DFT-LDA gives Cr2Cu2SbS6 [No. 12] a m_e* of 0.58 m_e. r2SCAN meta-GGA predicts that the (100) surface of BaMnAs2O8 [C2/m] (12.1 Å film) (remark: not the ground state) has an ionization energy of 6.89 eV.